Calculated properties

B3N2P (space group I-4m2), at 3 GPa
functional: PET-MAD-S 1.6 (machine-learned potential)
remark: without LO-TO splitting
ω_max(Γ): 1062 1/cm

Hf5Pt3 (space group P-4m2, no. 115)
functional: LAK
remark: doubtful: it includes the strain energy of another functional's geometry
ΔEf: -0.73 eV/atom

D022 NbAl3
functional: optB88-vdW
remark: without LO-TO splitting
ω_max(Γ): 332 1/cm

SnPbS2 (space group R-3m, no. 166)
functional: DFT (PBEsol)
ΔEf: -0.51 eV/atom

D022 ZrAl3
functional: HSE06 hybrid DFT
DOS within ~0.2 eV of EF: 0.275 states/eV per atom
average Fermi velocity: 7.518 10⁵ m/s

Ca2Ti2SnSiO10 (space group C2, no. 5)
functional: HSE06 hybrid DFT
calculated band gap Eg: 4.35 eV

LiSO3F (space group C2/m), +1.5% biaxial strain in the (001) plane
functional: HSE06+D3(BJ)
softest optical mode frequency at q = 0 (negative if unstable): 21.57 1/cm

CaLaRhPt (space group Amm2, no. 38)
functional: DFT (PBEsol)
calculated band gap Eg: 0.00 eV